Computed values

Within ωB97M-V//r2SCAN+rVV10, thiophene adsorbed on a-Al2O3 with an OH site density of 7.2 sites/nm² (in-plane cell area 1.11 nm²) (remark: not checked against measurements; includes a surface proton's move; one patch of a glass that a learned potential made; the slab has a lower form) is found to have a non-dissociative adsorption energy (negative if bound) of -0.77 eV. the reaction SiFBr3(g) → SiBr3(g) + F(g) was studied in PBE0-D3(BJ)//ωB97X-D3(BJ) (remark: not checked against measurements), where its bond strength (BDE, 0 K) equals 6.12 eV. The etch step *Al + *NH2 + HF(g) + NH3(g) → *Al-F + NH3(g) + NH3(g) (HF turning NH2 into NH3, with NH3 as the proton's relay) on AlN(0001) with 0.75 ML NH2 and 0.25 ML NH3 on the top-layer Al sites (A_cell = 1.00 nm²) was studied in r2SCAN+rVV10 (remark: the polar slab has an unscreened field), where its newly formed Al–F bond distance in the product state equals 1.72 Å. Within optB86b-vdW on r2SCAN geometries, Al_i diffusion in TiTaN2 in I41/amd (atomically ordered alloy) (remark: not checked against measurements) is found to have a migration energy along [100] of 0.87 eV, a migration barrier in all three dimensions of 0.93 eV and a solution energy at the highest saddle point, relative to bulk Al of 8.75 eV.